Computed values

Calculations on the complex formed by Ge incorporated on the Al sublattice and Li incorporated on the Al sublattice (Ge_Al–Li_Al) in wurtzite AlN [No. 186] (charge +1, spin 1, about C1 symmetry, nucleus: N with 3 Al at 1.89 to 1.90 Å and 1 Li at 2.30 Å, 3.45 Å from the atom with the most spin) with HSE06 (remark: the ground state is unsure) yield a principal component of A(¹⁴N) with the smallest absolute value of -6.58 MHz, a nitrogen-14 hyperfine interaction tensor eigenvalue with the middle absolute value of -7.00 MHz, an A(¹⁴N) principal value (largest in magnitude) of 44.5 MHz and a core-polarization correction to the ¹⁴N Fermi-contact hyperfine coupling of -17.0 MHz.